DFT results

We ran r2SCAN on r2SCAN+rVV10 geometries on a C atom (in C4H9S; bonded to 2 H and 2 C; one of 2 alike) of reacted BuSH (split into C4H9S (on Ru) and H (on Ru)) on pristine RuAl(110) (coverage 1.00 per nm²) (remark: other products may be lower) and found that its net Bader charge of the carbon atom in the ground state is 0.00 e, its Bader charge on C in the core-hole state, including the charge of the hole is -1.06 e, its gain in QTAIM electron population of the adsorbate due to the core hole (exaggerates the charge transfer) is 0.50 and its range of initial-state C 1s core-level shifts among like atoms (max − min) is 0.22 eV.
We ran r2SCAN on r2SCAN+rVV10 geometries on a C atom (in C4F6; bonded to 2 F and C) of reacted hexafluorobutadiene (inserted into a surface Si-O bond) on surface of dried amorphous SiO2, with exposed Si atoms under strain and 1.4 free OH per square nanometre (coverage 0.69 per nm²) (remark: one small patch, and a learned potential made the glass; the surface is metastable, as it has a lower form; other products may be lower) and found that its net Bader charge of the carbon atom in the ground state is 1.17 e, its Bader charge on C in the core-hole state, including the charge of the hole is 0.27 e and its gain in QTAIM electron population of the adsorbate due to the core hole (exaggerates the charge transfer) is 0.16.
When a C atom (in C2H5; bonded to 2 H and C, and to Si of the surface) of reacted C2H4 (turned into C2H5 (with H from the slab, on Si)) on H-terminated Si(111) (one H per top-layer Si atom) (coverage 0.87 per nm²) is calculated with r2SCAN on r2SCAN+rVV10 geometries (remark: other products may be lower), the net Bader charge of the carbon atom in the ground state is -0.66 e, the Bader charge on C in the core-hole state, including the charge of the hole is -1.37 e and the gain in QTAIM electron population of the adsorbate due to the core hole (exaggerates the charge transfer) is 0.30.
We ran r2SCAN on r2SCAN+rVV10 geometries on a C atom (in C6H7; bonded to 3 H and C) of reacted Pt(MeCp)Me3 (split into C3H9Pt (on Si and Ti) and C6H7 (on Ti)) on bare C54-TiSi2(001) (coverage 0.64 per nm²) (remark: the thin slab distorts; the surface is metastable, as it has a lower form; other products may be lower) and found that its net Bader charge of the carbon atom in the ground state is 0.00 e, its Bader charge on C in the core-hole state, including the charge of the hole is -1.13 e and its gain in QTAIM electron population of the adsorbate due to the core hole (exaggerates the charge transfer) is 0.50.
We ran r2SCAN on r2SCAN+rVV10 geometries on a C atom (bonded to 3 H and Si; one of 4 alike) of intact adsorbed SiMe3(NHSiMe3) on clean Mo(110) surface (coverage 0.89 per nm²) and found that its net Bader charge of the carbon atom in the ground state is -0.79 e and its range of initial-state C 1s core-level shifts among like atoms (max − min) is 0.20 eV.
When a C atom (bonded to N and C) of gaseous acetonitrile (MeCN) (isolated molecule) is calculated with r2SCAN on r2SCAN+rVV10 geometries, the net Bader charge of the carbon atom in the ground state is 0.89 e and the Bader charge on C in the core-hole state, including the charge of the hole is -0.32 e.
When a C atom (bonded to H and 2 C, and to Hf of the surface) of intact adsorbed MgCp2 on (-111)-oriented monoclinic HfO2 after surface hydroxylation (2.3 × 10¹⁴ terminal and 2.3 × 10¹⁴ bridging OH groups/cm²) (coverage 0.76 per nm²) is calculated with r2SCAN on r2SCAN+rVV10 geometries (remark: partly dissociated, with a bond stretched by over 18%), the net Bader charge of the carbon atom in the ground state is -0.27 e, the Bader charge on C in the core-hole state, including the charge of the hole is -1.32 e and the gain in QTAIM electron population of the adsorbate due to the core hole (exaggerates the charge transfer) is 0.19.
We ran r2SCAN on r2SCAN+rVV10 geometries on a C atom (in C6H5S; bonded to H and 2 C, and to Co of the surface; C-C 1.43 to 1.44 Å, C-surface Co 2.32 Å; one of 2 alike) of reacted PhSH (split into C6H5S (on Co) and H (on Co)) on clean Co(0001) surface (coverage 1.19 per nm²) (remark: other products may be lower) and found that its net Bader charge of the carbon atom in the ground state is -0.19 e, its Bader charge on C in the core-hole state, including the charge of the hole is -1.24 e and its gain in QTAIM electron population of the adsorbate due to the core hole (exaggerates the charge transfer) is 0.83.
When H(i)–P(Si) in 4H-SiC [P63mc] (4H polytype, charge 0, on the Si site with 4 C at 1.89 to 1.90 Å) is calculated with DFT-r2SCAN, the Bader effective charge of an individual C atom at a distance of 1.8 Å from the defect center is -2.44 e, the C Bader charge averaged over 2 atoms located 1.9 Å from the center of the defect is -2.46 e, the Si Bader charge averaged over 2 atoms located 2.3 Å from the center of the defect is 2.72 e, the Si Bader charge averaged over 2 atoms located 2.7 Å from the center of the defect is 2.73 e, the mean Bader charge on the 3 C atoms in the lower-valued of 2 groups at 2.8 Å from the defect centre is -2.71 e and the Bader charge of one C atom 2.8 Å from the defect center (higher value of the 2 types at that distance) is -2.38 e.
When a C atom (in C8H24N4Ta; bonded to 3 H and N; one of 8 alike) of reacted Ta(NMe2)5 (split into C8H24N4Ta (on Al and O) and C2H6N (on Al)) on bare α-Al2O3(0001) (coverage 0.73 per nm²) is calculated with r2SCAN on r2SCAN+rVV10 geometries (remark: other products may be lower), the net Bader charge of the carbon atom in the ground state is 0.33 e, the Bader charge on C in the core-hole state, including the charge of the hole is -0.78 e, the gain in QTAIM electron population of the adsorbate due to the core hole (exaggerates the charge transfer) is 0.13 and the range of initial-state C 1s core-level shifts among like atoms (max − min) is 0.53 eV.
When a C atom (in CH3; bonded to 3 H, and to Ir of the surface) of the adsorbed product of the step GaMe3 → GaMe2* + Me* on clean Ir(111) surface (coverage 0.98 per nm²) is calculated with r2SCAN on r2SCAN+rVV10 geometries (remark: the product may have lower forms), the net Bader charge of the carbon atom in the ground state is -0.13 e, the Bader charge on C in the core-hole state, including the charge of the hole is -1.11 e and the gain in QTAIM electron population of the adsorbate due to the core hole (exaggerates the charge transfer) is 0.74.
We ran DFT-r2SCAN on an added C atom (bonded to 1 Ti at 1.87 Å and 2 Hf at 2.00 to 2.08 Å; 2.1 Å into the amorphous HfO2 from the electrode's outer plane) at C on O's site (2.1 Å into the amorphous HfO2 from the electrode's outer plane) in a stack of pair of (001) TiN electrodes separated by amorphous HfO2 and amorphous SiO2 (stack enriched in O by 1.7 atoms/nm²) (remark: one small model of the interface; includes a wider rearrangement of the stack) and found that its ground-state net Bader charge on the carbon atom is -1.63 e and its screening charge (electrons gained) on the core-hole atom in bands within roughly 1 eV of EF is -0.02.
We ran r2SCAN on r2SCAN+rVV10 geometries on a C atom (bonded to 3 H and N; C-N 1.45 Å; one of 7 alike) of intact adsorbed Zr(NMe2)4 on amorphous Si3N4 with 4.3 NH2 and 4.3 NH per nm² (coverage 0.86 per nm²) (remark: one small patch, and a learned potential made the glass; the surface is metastable, as it has a lower form; partly dissociated, with a bond stretched by over 18%; a bond of the surface opens) and found that its net Bader charge of the carbon atom in the ground state is 0.33 e, its Bader charge on C in the core-hole state, including the charge of the hole is -0.74 e, its gain in QTAIM electron population of the adsorbate due to the core hole (exaggerates the charge transfer) is 0.09 and its range of initial-state C 1s core-level shifts among like atoms (max − min) is 0.74 eV.
When a C atom (bonded to H and 2 C, and to Si of the surface) of intact adsorbed MgCp2 on clean CoSi2(111) with the surface stacking sequence Si/Co/Si (coverage 0.91 per nm²) is calculated with r2SCAN on r2SCAN+rVV10 geometries (remark: partly dissociated, with a bond stretched by over 18%), the net Bader charge of the carbon atom in the ground state is -0.40 e, the Bader charge on C in the core-hole state, including the charge of the hole is -1.32 e and the gain in QTAIM electron population of the adsorbate due to the core hole (exaggerates the charge transfer) is 0.56.
We ran r2SCAN on r2SCAN+rVV10 geometries on a C atom (in CH3; bonded to 3 H, and to Ga of the surface) of reacted InMe3 (split into CH3In (on Ga and N), CH3 (on N) and CH3 (on Ga)) on pristine GaN(10-10) (coverage 1.01 per nm²) (remark: other products may be lower) and found that its net Bader charge of the carbon atom in the ground state is -0.37 e, its Bader charge on C in the core-hole state, including the charge of the hole is -1.23 e and its gain in QTAIM electron population of the adsorbate due to the core hole (exaggerates the charge transfer) is 0.36.
We ran r2SCAN on r2SCAN+rVV10 geometries on a C atom (in C6H16N, which has no bond to the surface; bonded to 3 H and C; one of 3 alike) of reacted NEt3 (turned into C6H16N (with H from the slab, with no bond to the surface)) on H-covered Ru(0001) (θ = 1 ML, fcc sites) (coverage 0.99 per nm²) (remark: other products may be lower; the hole is probably overscreened in this small cell; a charge-transfer final state, so the main line may lie higher) and found that its Bader charge on C in the core-hole state, including the charge of the hole is -1.16 e and its gain in QTAIM electron population of the adsorbate due to the core hole (exaggerates the charge transfer) is 0.47.